Calculated properties

When a C atom (in CO; bonded to O, and to 3 Rh of the surface; one of 2 alike) of the adsorbed product of the step Co(C5H5)(CO)* → Co(C5H5)* + CO* (earlier: CoCp(CO)2 dissociates at its bond to CO) on bare Rh(111) (coverage 1.01 per nm²) is calculated with r²SCAN ΔSCF on r²SCAN+rVV10 geometries (remark: not checked against measurements; may be in another magnetic state; the product may have lower forms), the C 1s CLS (ref. C bonded to O and Co in gaseous Co(C5H5)(CO)2, work function of the adsorbate-free surface added) is -2.43 eV, the initial-state part of the C 1s shift (relative to C bonded to O and Co in gaseous CoCp(CO)2, after adding the adsorbate-free surface's work function) is 0.59 eV and the final-state (screening) part of the C 1s shift (relative to C bonded to O and Co in gaseous CoCp(CO)2, after adding the adsorbate-free surface's work function) is -3.02 eV.

We ran r2SCAN on a complex of nitrogen-site phosphorus and a native nitrogen interstitial (P_N–N_i) in wurtzite gallium(III) nitride (P63mc) (charge -1, C1 symmetry, local vibrational mode: the highest of 3 found about its light atoms, shared by the defect's P and N) and found that its harmonic wavenumber ν̃ is 963 1/cm and its harmonic LVM frequency (defect nitrogen as ¹⁵N instead of ¹⁴N) is 939 1/cm.

We ran RPBE ΔSCF on r²SCAN+rVV10 geometries on a C atom (in C12H13Ru; bonded to H, 2 C and Ru; one of 5 alike) of reacted (benzene)(1,3-cyclohexadiene)ruthenium (split into C12H13Ru (on Al and Ru) and H (on Ru)) on clean RuAl(110) (surface coverage 1.00 nm⁻²) (remark: not checked against measurements; other products may be lower) and found that its core-level C 1s binding-energy shift (relative to C bonded to H, 2 C and Ru in gaseous Ru(C6H6)(chd), a weighted mean over 8 such atoms, after adding the adsorbate-free surface's work function) is -0.99 eV.

When Sc on Hf's site next to Ta on Hf's site in HfO2 (Pca21) (charge -1, spin 1/2, about C1 symmetry, nucleus: Hf with 7 O at 2.04 to 2.25 Å, 3.51 Å from the atom with the most spin) is calculated with r²SCAN on HSE06 geometries (remark: the electron may be partly the host's own), the Voronoi spin population of the atom is 0.005 electrons.

When the gas-phase oxidative addition IrCl3 + CH3OH → IrH(CH3O)Cl3 is calculated with ωB97X-D3(BJ), the ΔS of reaction at 1 bar and 298 K is -164.8 J/(mol K) and the zero-point energy correction to the reaction enthalpy is -2.4 kJ mol⁻¹.

We ran BEEF-vdW on rev-vdW-DF2 geometries on an ordered monolayer of the aminosilane C12H29NSi (O-H* + R-SiMe2(NMe2) → O-SiMe2R* + HNMe2, R = octyl) on Si(111), with one OH on each top Si atom (remark: this kind of calculation missed its lab check; at one density or more, includes a rearrangement of the surface) and found that its most stable coverage by energy per molecule (among 2.23, 2.61 and 3.13) is 2.23 molecules/nm².

When an O atom (bonded to 1 In, 1 Ga and 2 Zn; 2.96 Å from the defect) at interstitial H (charge -1; as H on metal; nearest metals In at 1.8 Å, Ga at 2.2 Å, Zn at 2.6 Å, Zn at 2.7 Å and Ga at 2.9 Å) in amorphous 5:1:6 indium-gallium-zinc oxide is calculated with r2SCAN (remark: such values missed their lab check; a learned potential made the glass; usually not the lowest form at this charge), the ¹⁷O quadrupole coupling constant (C_Q) is 2.01 MHz and the electric field gradient asymmetry parameter is 0.71.

When an S atom (bonded to H and C, and to Ti of the surface; donating an H bond to O) of intact adsorbed BuSH on bare anatase TiO2(101) (coverage 0.86 per nm²) is calculated with r²SCAN ΔSCF on r²SCAN+rVV10 geometries (remark: its lab check passed, but had no case like this), the S 2p3/2 binding energy (referenced to the vacuum level of the adsorbate-free surface, calibrated to one measured line) is 168.88 eV.

When interstitial hydrogen near the GeO2/Ge(111) heterointerface (1.2 Å into the amorphous GeO2 from interface 1, bonded to 1 O at charge +1, bonded to 1 O at charge -1, Fermi level at the VBM of Ge, against H2 molecules) is calculated with r2SCAN (remark: one site in one model; not checked against measurements), the defect formation energy in charge state +1 is 0.11 eV.

When adsorbed TiI4 on Al-terminated Al3Ti(110) carrying 6.4 pre-adsorbed I per nm² (slab cell with a surface area of 1.4 nm²) is calculated with rev-vdW-DF2 (remark: the layer has a lower arrangement that the search missed), the titanium–iodine bond length in the adsorbate is 2.55 angstrom.

When the reaction Ru(EtCp)(dmpd)* → Ru(dmpd)* + (EtCp)* on Ru(10-15) precovered with 5.9 O per nm² (1.69 nm² cell, dmpd: 2,4-dimethylpentadienyl) is calculated with harmonic transition-state theory on r²SCAN+rVV10//rev-vdW-DF2 (remark: the same calculation in rev-vdW-DF2 missed its lab check on clean surfaces' barriers; the barrier may be far too high, as the path may not begin at the reactant's lowest pose; the layer rearranges into a higher form than its reference, and a lower one may exist; the search may have missed a lower arrangement of the layer; may be too fast, as any rise to the separated fragments isn't counted), the common logarithm of the reaction probability per surface collision from the gas phase at 300 °C, layer blocking not included is 0.0.

When a Sn atom (bonded to 4 N) of intact adsorbed Sn(NMe2)4 on bare (100)-oriented germanium surface with asymmetric dimers in a primitive (2×2) pattern (surface coverage 0.78 nm⁻²) is calculated with PBEsol ΔSCF on r²SCAN+rVV10 geometries (remark: not checked against measurements; at best metastable, as a reacted form is lower; less sure, as electrons probably drifted into a level that the hole pulls down), the Sn 3d5/2 core-level shift vs. Sn bonded to 4 N in gas-phase tetrakis(dimethylamido)tin is -0.61 eV.

When the Ni-C pair (Ni on Mo's site and interstitial C) in Mo (Im-3m) (108-site supercell, 3.59 Å apart, sharing 2 host neighbours, C beside 6 Mo) is calculated with PBEsol on rescaled r²SCAN geometries (remark: not checked against measurements; the interaction reaches far, so further shells and periodic images may matter), the pair binding energy (positive when binding is favorable) is 0.138 eV.

When K migration by the vacancy mechanism in TiSi2 (Cmcm) (on Si's site, paired with a vacancy of Si, axes a < c < b, rich limits set by the pure elements or spontaneous vacancies, ignoring other compounds) is calculated with r2SCAN (remark: this method missed its lab check; diffusion in real samples may be far faster), the activation energy of diffusion with equilibrium vacancies, Ti-rich is 0.39 eV and the activation energy of diffusion with equilibrium vacancies, Si-rich is 1.09 eV.

We ran r²SCAN ΔSCF on r²SCAN+rVV10 geometries on an F atom (in C5H2F6O2; bonded to C; one of 6 alike) of reacted hexafluoroacetylacetone (enol) (turned into C6H5F6O2 (with CH3 from the slab, on Si)) on am-SiO2 with a surface concentration of 4.1 Si-CH3 moieties per nm² (surface coverage 0.69 nm⁻²) (remark: not checked against measurements; one small patch, and a learned potential made the glass; other products may be lower) and found that its F 1s chemical shift relative to F bonded to C in gas-phase Hhfac, mean over 6 alike atoms is -1.35 eV, its initial-state part of the F 1s shift (relative to F bonded to C in gaseous Hhfac, a mean over 6 such atoms) is -0.69 eV and its final-state (screening) part of the F 1s shift (relative to F bonded to C in gaseous Hhfac, a mean over 6 such atoms) is -0.66 eV.

We ran PBEsol ΔSCF on r²SCAN+rVV10 geometries on a surface P atom (bonded to H and 3 In; 0.4 Å below the adsorbate-free surface's top heavy atom) beside the adsorbed product of the step H2S → SH* + H* (H2S dissociates at a bond to H) on clean InP(110) (surface coverage 0.68 nm⁻²) (remark: its lab check passed, but had no case like this; the product may have lower forms) and found that its P 2p3/2 binding energy (referenced to the vacuum level of the adsorbate-free surface, calibrated to one measured line) is 134.13 eV and its P 2p3/2 core-level shift with respect to the substrate line is 0.62 eV.

When a complex of gallium-site aluminum and gallium-site magnesium (Al_Ga–Mg_Ga) in beta-gallium(III) oxide (charge 0, spin 1/2, on the Ga site with 6 O at a mean 2.00 Å and the Ga site with 6 O at a mean 2.00 Å, about C1 symmetry, nucleus: O with 2 Ga at 1.81 to 1.82 Å and 1 Mg at 1.97 Å, 2.88 Å from the atom with the most spin) is calculated with HSE06, the isotropic ¹⁷O hyperfine constant A_iso is -4.42 MHz, the axial component of the ¹⁷O hyperfine tensor, (A∥ − A_iso)/2 is -4.84 MHz, the CQ(¹⁷O) is 5.48 MHz, the asymmetry parameter η is 0.61, the Voronoi spin population of the atom is 0.026 electrons and the net s-electron spin within the atom's projector augmented-wave sphere is 0.001 electrons.

When an O atom (bonded to 3 In and 1 Zn; 1.86 Å from the defect) at an O vacancy (charge +2; the missing O was bonded to 2 In and 2 Zn; nearest metals In at 2.1 Å, Zn at 2.4 Å, In at 2.6 Å, Zn at 2.8 Å and Zn at 2.8 Å) in amorphous 5:1:3 indium-gallium-zinc oxide is calculated with r2SCAN (remark: not checked against measurements; a learned potential made the glass; includes a lasting rearrangement of the glass; without the cell's charged background, about 0.2 eV higher per unit of positive charge; with the core hole its sign may differ), the O 1s BE shift (initial state only) vs. mean O BE of the defect-free film is 0.18 eV and the defect-induced initial-state shift in the O 1s binding energy of the same atom is 0.29 eV.

When gaseous TiCl3(acac) (name: (acetylacetonato)trichlorotitanium) is calculated with G0W0@ωB97X-D3(BJ)//ωB97X-D3(BJ) (remark: not checked against measurements), the ionisation energy of occupied level 19, counted from the highest, degenerate levels grouped is 16.2 eV, the ionisation energy of occupied level 20, counted from the highest, degenerate levels grouped is 17.3 eV, the ionisation energy of occupied level 21, counted from the highest, degenerate levels grouped is 17.6 eV, the ionisation energy of occupied level 22, counted from the highest, degenerate levels grouped is 18.9 eV, the ionisation energy of occupied level 23, counted from the highest, degenerate levels grouped is 20.3 eV and the ionisation energy of occupied level 24, counted from the highest, degenerate levels grouped is 23.6 eV.

When antipolar orthorhombic (Pbca) Hf0.5Zr0.5O2 with Gd on 12.5% of the cation sites and compensating vacancies on 3.12% of the O sites (clamped to the polar phase's (111) plane at +2% biaxial strain, in its own lowest orientation, one quasi-random Hf14Zr14Gd4O62 cell) is calculated with r2SCAN (remark: not checked against measurements), the min(apc, bpc, cpc) is 5.133 angstrom, the intermediate pseudocubic lattice constant is 5.189 angstrom and the longest cell edge in the pseudocubic setting is 5.296 angstrom.

When C on O's site next to Sc on Zr's site in monoclinic ZrO2 (P21/c) (charge 0, spin 1/2, on the O site with 3 Zr at a mean 2.09 Å, about C1 symmetry, nucleus: Zr with 6 O at 2.04 to 2.34 Å and 1 C at 2.41 Å, 2.41 Å from the atom with the most spin) is calculated with DD-PBE0 on HSE06 geometries (remark: this charge is never the stable one; the isotropic part lacks core polarization), the ⁹¹Zr anisotropic hyperfine coupling constant b (A∥ = a + 2b) is -4.02 MHz.

We ran ωB97M(2) with measured sublimation enthalpies on the reaction Ir(cod)Cp(g) + 69/2 O3(g) → Ir(s) + 13 CO2(g) + 69/2 O2(g) + 17/2 H2O(g) (cod: 1,5-cyclooctadiene) (remark: the same calculation in ωB97M-V missed its lab check) and found that its reaction enthalpy at 298 K is -138.35 eV.

When a shorted capacitor of polar (Pca21) HfO2 (111) between Ru(0001) electrodes (6 cation planes thick, hcp Ru strained to fit the film, abrupt single-domain model, polarization counted from cubic fluorite, with 1 O added for each outermost cation at its top interface, polarized away from the top interface) is calculated with PBEsol on r²SCAN+rVV10 geometries (remark: the same calculation in HSE06 missed its lab check), the Φn (P pointing away from the interface) is 2.57 eV, the electron injection barrier at the electrode to which the polarization points is 2.02 eV, the hole Schottky barrier height with polarization pointing away from the interface is 1.72 eV and the hole Schottky barrier height with polarization pointing toward the interface is 2.27 eV.

We ran r2SCAN on an O atom (bonded to 2 In and 1 Ga; 3.29 Å from the defect) at an O vacancy holding two H (charge +2; as one H on metal and a hydroxyl; the missing O was bonded to 2 In and 1 Ga; nearest metals Ga at 1.9 Å, In at 2.2 Å, In at 2.2 Å, In at 3.4 Å and In at 3.7 Å) in amorphous In-Ga-O with In:Ga = 2:1 (remark: such values missed their lab check; a learned potential made the glass) and found that its ¹⁷O quadrupole coupling constant (C_Q) is -4.73 MHz and its electric field gradient asymmetry parameter is 0.80.